First-principles data

At the r²SCAN+rVV10 level, the reaction P-O + HCl → P-Cl + H-O of one molecule with one P-O bond in PSG with a cation fraction P/(P + Si) of 1/9 (model Si32P4O74) (pre-reaction complex at one 1.6 Å bond chosen for a low-energy transition state, attacked P bonded to 4 O, leaving O bonded to 2 P, P–O–P angle 133°) (remark: the glass is a bond-switching model) shows a separation between the P under attack and the departing O of 1.58 Å, a d(P–Cl) between the attacked atom and the Cl from the molecule of 3.43 Å, a distance between the Cl of the molecule and the transferred H of 1.36 Å and a distance d(O–H) between the leaving and transferred atoms of 2.82 Å. At the r²SCAN+rVV10 level, the reaction P-O + NH3 → P-NH2 + H-O of one molecule with one P-O bond in Si28B6P4O75 glass (a borophosphosilicate with Si, B and P in the atomic proportions 14:3:2) (at one 1.58 Å bond picked for a low transition state and for a low product, with the attacked P bonded to 4 O, and the leaving O to 1 P and 1 Si at an angle of 122° to the bond, with the molecule beside it, before it reacts) (remark: the glass is a bond-switching model; other bonds change too) shows a separation between the P under attack and the departing O of 1.58 Å, a d(P–N) between the attacked atom and the N from the molecule of 3.75 Å, a distance between the N of the molecule and the transferred H of 1.03 Å and a distance d(O–H) between the leaving and transferred atoms of 3.55 Å.